DFT results

Crystal & System & Method & Remark & Minimum nonbonded N(ads)···Co(surf) distance [angstrom] \\
\hline
NMe3 adsorbed on Co(0001), with a full layer of H in fcc hollows & intact molecule, surface coverage 1.19 nm^-2 & r2SCAN+rVV10 & at best metastable, as a reacted form is lower in r2SCAN+rVV10 & 3.05 \\